Calculated properties

compound & system & method & remark & log10 k (k in s⁻¹, reaction from the adsorbed state, 25 °C) & log10 k (k in s⁻¹, reaction from the adsorbed state, 250 °C) & log10 k (k in s⁻¹, reaction from the adsorbed state, 600 °C) \\
\hline
SiO$_2$ (amorphous, F coverage 4.1 nm⁻²) & etch step (*O)SiF3 + HF(g) + H2O(g) → *OH + H2O(g) + SiF4(g) (HF breaking the last Si-O back bond, with H2O as the proton's relay; once the site has reacted with 1 HF), initial d(Si-F) = 1.56, 1.57, 1.57 Å and d(Si-O) = 1.61 Å at the reacting Si, 1.61 Å bond broken, cell area 1.45 nm² & transition-state theory on HSE06-D3(BJ)//r2SCAN+rVV10 with a ωB97M-V cluster correction & r2SCAN+rVV10 missed its lab check on barriers; one patch of a glass that a learned potential made; one site of one small amorphous model; the products lie above the transition state; the saddle may be that of another motion; the surface is metastable, as it has a lower form & 2.4 & 6.2 & 8.2 \\